Sc₂Ag in Cmcm
functional: r2SCAN
nearest-neighbour bond length d(Sc–Ag): 2.89 Å

RbRh(PO₄)₂ in C2/m
functional: HSE06
maximum magnitude of the atomic-sphere moment μ(Rh): 0.85 Bohr magnetons
maximum magnitude of the atomic-sphere moment μ(O): 0.10 Bohr magnetons

Cu₂NpCl₆ in P2₁/c
functional: r2SCAN+U+rVV10
principal EFG component Vzz at the Cu site: -1.87 ×10²¹ V/m²
copper electric field gradient (EFG) asymmetry parameter: 0.81
unsigned quadrupole coupling constant (QCC) of Cu: 9.97 MHz
highest zero-field quadrupole resonance frequency of the Cu nuclei: 5.51 MHz

Zn2WO4 in C2/c
functional: r2SCAN+U
mean atoms-in-molecules (AIM) charge on Zn: 0.78 e
mean atoms-in-molecules (AIM) charge on W: 3.12 e
mean atoms-in-molecules (AIM) charge on O: -1.17 e

C2H10AlN in P21/c
functional: r2SCAN+rVV10
calculated lowest direct bandgap: 5.45 eV

LaPdSi₂ in Cmcm
functional: r2SCAN
plasma frequency ωp: 4.36 eV
Fermi velocity vF (rms): 6.23 ×10⁵ m/s
bulk resistivity × electron mean free path: 17.4 ×10⁻¹⁶ Ω m²
minimum plasma energy ħω_p: 3.36 eV
maximum plasma energy ħω_p: 4.87 eV
best-axis ρλ: 14.4 ×10⁻¹⁶ Ω m²

La₂RhPd₃In₂ in P3m1
functional: r2SCAN
principal EFG component Vzz at the Rh site: 3.10 ×10²¹ V/m²
rhodium electric field gradient (EFG) asymmetry parameter: 0.00

Rb₂Ce(BO₃)₂ in R-3m
functional: r2SCAN
mean Rb Bader volume: 23.7 Å3
mean Ce Bader volume: 15.8 Å3
mean B Bader volume: 1.7 Å3
mean O Bader volume: 16.5 Å3